{"formula": "HCOOH(ads) → COOH(ads) + H(ads) on Ru(10-15) at a PhEt precoverage of 1.8 nm⁻²", "case": "1.69 nm² cell, PhEt: ethylbenzene", "xc": "r2SCAN+rVV10//rev-vdW-DF2", "remark": "the same calculation in rev-vdW-DF2 missed its lab check on clean surfaces' barriers; the saddle is mainly another motion than the bond's breaking", "reverse activation barrier from the separately adsorbed products [eV]": 0.87}
{"formula": "SiH3CH3* → CH3* + SiH3* on F-precovered, Si-terminated NbSi2(10-12) (16.3 F/nm²)", "case": "in-plane cell area 1.53 nm²", "xc": "rev-vdW-DF2", "remark": "this method missed its lab check on clean surfaces' barriers; the surface itself rearranges; the layer rearranges into a higher form than its reference, and a lower one may exist; the layer has a lower arrangement that the search missed; may include a further rebuilding of the surface; a lower path, on which other bonds change too, may exist", "reverse activation barrier from the separately adsorbed products [eV]": 3.89}
{"formula": "the reaction Si3H8* → SiH3SiH2SiH2* + H* on Co/Si-terminated CoSi(100) precovered with 3.4 CH2CHCH2 per nm²", "case": "1.17 nm² cell", "xc": "rev-vdW-DF2", "remark": "this method missed its lab check on clean surfaces' barriers; the layer rearranges into a higher form than its reference, and a lower one may exist", "reverse activation barrier from the separately adsorbed products [eV]": 0.02, "energy of the transition state relative to the gas-phase reactant [eV]": -1.59}
{"formula": "elementary step HI* → H* + I* on the (111) surface of NiSi terminated by both Ni and Si, pre-covered with 6.0 I per nm²", "case": "in-plane cell area 1.16 nm²", "xc": "optB88-vdW//rev-vdW-DF2", "remark": "the same calculation in rev-vdW-DF2 missed its lab check on clean surfaces' barriers; the surface itself rearranges; the layer rearranges into a higher form than its reference, and a lower one may exist", "reverse activation barrier from the separately adsorbed products [eV]": 1.11}
{"formula": "Si2H6* → SiH3SiH2* + H* step on Si-terminated CoSi2(111) at an N,N'-diisopropylacetamidinate (iPr-amd) precoverage of 1.3 nm⁻²", "case": "1.49 nm² cell, iPr-amd: N,N'-diisopropylacetamidinate", "xc": "RPBE//rev-vdW-DF2", "reverse activation barrier from the separately adsorbed products [eV]": 1.54, "energy of the transition state relative to the gas-phase reactant [eV]": 1.84}
{"formula": "TaI2* → TaI* + I* on C-precovered, Al-terminated Al3Ta(110) (9.3 C/nm²)", "case": "in-plane cell area 1.4 nm²", "xc": "RPBE//rev-vdW-DF2", "remark": "the surface itself rearranges; the layer rearranges into a lower form than its reference; the layer has a lower arrangement that the search missed; counts from the reactant's rearranged layer; the top may be too high, as its layer is in a higher form than the reactant's; the search may have missed a lower arrangement of the layer; may include a further rebuilding of the surface", "reverse activation barrier from the separately adsorbed products [eV]": 0.85}
{"formula": "CH3* → CH2* + H* step on CoAl(110) with Al/Co termination and a CH3 precoverage of 7.7 nm⁻²", "case": "in-plane cell area 0.91 nm²", "xc": "r2SCAN+rVV10//rev-vdW-DF2", "remark": "the same calculation in rev-vdW-DF2 missed its lab check on clean surfaces' barriers; the energy of spin polarization is rev-vdW-DF2's; the slab's lower magnetic state isn't used", "reverse activation barrier from the separately adsorbed products [eV]": 0.39, "energy of the transition state less that on the clean surface, both relative to the gas [eV]": 1.08}
{"formula": "CH3CH2I* → CH3CHI* + H* on Mo(110) already carrying 10.7 × 10¹⁴ CO/cm²", "case": "in-plane cell area 1.12 nm²", "xc": "r2SCAN+rVV10//rev-vdW-DF2", "remark": "the same calculation in rev-vdW-DF2 missed its lab check on clean surfaces' barriers; the layer rearranges into a higher form than its reference, and a lower one may exist; an adsorbed state may be short-lived", "reverse activation barrier from the separately adsorbed products [eV]": 0.72}
{"formula": "SiH4* dissociation into SiH3* and H* on the Si-terminated (112) surface of tetragonal WSi2 with 18.5 preadsorbed W atoms per nm²", "case": "in-plane cell area 1.24 nm²", "xc": "RPBE//rev-vdW-DF2", "remark": "an adsorbed state may be short-lived; the surface itself rearranges; the layer rearranges into a higher form than its reference, and a lower one may exist; the layer is metastable; only an estimate, as no saddle converged", "reverse activation barrier from the separately adsorbed products [eV]": 1.49}
{"formula": "the reaction SiH3Cl* → SiH2Cl* + H* on Si-terminated tetragonal MoSi2(112) precovered with 6.5 Br per nm²", "case": "1.24 nm² cell", "xc": "rev-vdW-DF2", "remark": "this method missed its lab check on clean surfaces' barriers; the surface itself rearranges; the layer rearranges into a higher form than its reference, and a lower one may exist; the layer has a lower arrangement that the search missed; the barrier may be too high, as the path starts above the reactants' lowest state", "reverse activation barrier from the separately adsorbed products [eV]": 0.89}
{"formula": "reaction SiH2I2* → SiH2I* + I* on Si-terminated IrSi(011) (axes b < a < c) precovered with 4.4 PF3 per nm²", "case": "in-plane cell area 1.57 nm²", "xc": "RPBE//rev-vdW-DF2", "remark": "an adsorbed state may be short-lived", "reverse activation barrier from the separately adsorbed products [eV]": 1.65}
{"formula": "reaction HI* → H* + I* on Rh(111) precovered with 1.9 (EtCp) per nm²", "case": "in-plane cell area 1.57 nm²", "xc": "RPBE//rev-vdW-DF2", "remark": "the saddle is mainly another motion than the bond's breaking", "reverse activation barrier from the separately adsorbed products [eV]": 2.10}